1. ZrSnO4 in P21/c, No. 14: LDA (remark: doubtful: the cell and its end members may not have kept one structure) mixing enthalpy with respect to Pa-3 SnO2 and Pa-3 ZrO2 75.00 meV atom⁻¹